First-principles data

| compound | space group | system | method | remark | result |
|---|---|---|---|---|---|
| amorphous In-Ga-Zn oxide (In:Ga:Zn = 4:2:3) | - | O atom (bonded to 1 In, 1 Ga and 2 Zn; 3.79 Å from the defect) at interstitial H (charge +1; as a hydroxyl; nearest metals Ga at 2.5 Å, In at 2.5 Å, In at 2.6 Å, Ga at 2.7 Å and In at 2.8 Å) | HSE06 on r²SCAN geometries | such values missed their lab check; a learned potential made the glass | ¹⁷O quadrupole coupling C_Q (eQV_zz/h) 2.94 MHz |
| the gas-phase dissociative ionization e⁻ + SbO → Sb + O⁺ + 2 e⁻ | - | - | B2GP-PLYP-D3(BJ)//ωB97X-D3(BJ) | not checked against measurements | thermochemical reaction threshold ΔE(0 K) 17.90 eV |
| a-SiO2 surface, F surface density 4.1 nm⁻² | - | ligand transfer F* + Hhfac → hfac* + HF, which hands hfac to a top Si atom (originally bonded to 3 O and 1 F), 1.45 nm² surface cell | r²SCAN+rVV10 | one patch of a glass that a learned potential made | new O–Si bond length in the product 1.64 Å |
| non-crystalline InGaZnO4 with an adsorbate-free surface | - | reaction SiH2Cl2 → SiH2Cl* + Cl* (dissociative adsorption), 1.16 nm² supercell | r²SCAN+rVV10 | not checked against measurements; one patch of a glass that a learned potential made | E(product) − E(separated reactants) -2.64 eV; reaction energy (from the separated reactants to the product, at the best site found) -2.94 eV |
| cubic RuAl (ruthenium aluminide) | Pm-3m, cubic | step along [011] on the Al-terminated (100) surface, unreconstructed, one layer high, from the vicinal (5 -1 1) surface with terraces 10.5 Å wide, second lowest-energy edge termination in PBEsol at midway chemical potentials, whose least coordinated atom is Al with 4 neighbours, with 1 more Al atom per period than the crystal and its terraces would have | GGA-PBEsol | - | relaxation-induced lowering of the step energy E_step per repeat unit along the edge -64 meV; number of extra broken bonds per step period relative to the terraces (3.09 Å cutoff) 12; unit cell length along the step edge 4.21 Å; step height 2.98 Å |
| Ba-substituted m-phase ZrO2 (P21/c) with a Ba cation fraction of 6.25% and a compensating O-vacancy fraction of 3.12% | - | in-plane lattice fixed to the polar phase's (111) plane at -2% biaxial strain, most stable orientation of this phase, one Zr30Ba2O62 special quasirandom structure | r²SCAN | not checked against measurements | theoretical energy gap (counting any defect levels) 4.1 eV |
| amorphous In-Zn-O with In:Zn = 2:1 | - | O atom (bonded to 2 In and 1 Zn; 3.87 Å from the defect) at an O vacancy (charge 0; the missing O was bonded to 3 In; nearest metals In at 1.7 Å, In at 1.8 Å, In at 2.8 Å, In at 3.3 Å and In at 3.7 Å) | r²SCAN | such values missed their lab check; a learned potential made the glass | ¹⁷O quadrupole coupling C_Q (eQV_zz/h) 4.87 MHz; asymmetry ηQ of the quadrupole coupling tensor 0.63 |
| gaseous MoH(NMe2)3 | - | - | PBE0-D3(BJ) | a ground state's spin is unsure | energy of the singlet state above the triplet state 10.6 kJ/mol |
| regular zinc-oxygen bond near the interface of amorphous SiO2 on amorphous InGaZnO4 | - | 0.6 Å into the amorphous SiO2 from interface 1, total charge 0, reaction: Zn-O + HCl → Zn-Cl + H-O | r²SCAN+rVV10 | one path at one site in one model; not checked against measurements | ΔE‡ (forward) 2.52 eV; reverse barrier 0.38 eV; ΔE_rxn 2.13 eV |
| twofold-coordinated N with a dangling bond (bonded to two Si) near the Si3N4/Si(001) interface | - | 1.6 Å into the amorphous Si3N4 from interface 1, total charge 0, reaction: N-H + H′2 → N-H′ + HH′ | r²SCAN+rVV10 | one path at one site in one model; not checked against measurements | initial-state energy relative to the isolated neutral passivated site and gas-phase H2 0.50 eV; ΔE of the final state (reference: passivated site alone at q = 0 and free H2) 0.50 eV |
| W at an Ta site in a-Ru50Ta50 | - | average over sites | RPBE on r²SCAN geometries | not checked against measurements; a learned potential made the glass; only 1 site gave a value; sites were chosen for an easy hop of the host's atom | impurity–vacancy binding energy with a neighboring V_Ta (positive values mean attraction) -0.02 eV |
| anatase TiO2 with 1 Hf for Ti in 8 formula units | - | (101) film at 0% biaxial strain, space group P-42m, the ideal anatase cell's axes, single domain at 0 K and fixed strain | r²SCAN+rVV10 with PBEsol's Born charges and ε∞ | this method missed its lab check | mean zero-frequency dielectric permittivity ε(0) 55.8; static out-of-plane permittivity 65.0; static relative permittivity along the a axis 71.2; total (electronic + ionic) dielectric constant along b 71.2; c-axis static dielectric constant 25.1 |
| isolated slab of 6 cation layers cleaved from bulk brookite TiO2 parallel to (100) | - | HF adsorbed on both surfaces at 1 per 28 Å² each, indexed to lattice parameters 9.2, 5.4 and 5.1 Å | PBEsol on r²SCAN+rVV10 geometries | not checked against measurements | surface formation energy (mean of both faces, relative to the crystal and free HF at 0 K) 0.1 J/m2; reaction energy per HF taken up by the bare film (negative if exothermic) -1.532 eV |
| single Mo-for-Al substitution in the surface plane of CoAl(110) with mixed Al/Co termination | - | - | r²SCAN+rVV10 on rescaled rev-vdW-DF2 geometries | the same calculation in rev-vdW-DF2 missed its lab check on pure metals; the slab may have a lower magnetic state | substitutional energy of Mo at the Al site (μ_Mo and μ_Al from the pure solids) 1.64 eV; solute segregation energy (zero at the corresponding site 4.1 Å deep, negative where this site is more stable) -0.39 eV |
| bare Cu2O(111) | - | ordered monolayer of the thiol C11H25NS (R-SH → RS* + H*, R = 11-aminoundecyl, H* on a surface anion), 4.84 molecules per nm², 3 per cell | r²SCAN+rVV10 on rev-vdW-DF2 geometries | this kind of calculation missed its lab check; such changes were mostly too negative; a non-stoichiometric surface may be more stable; the molecules pull a cation off the surface, and may etch it | vacuum level shift ΔE_vac on coating, excluding band bending -1.63 eV |
| Σ75 (7-51)[11-2] symmetric tilt grain boundary in bcc W | - | - | r²SCAN | - | nearest-neighbor W-W distance (shortest) 2.43 Å |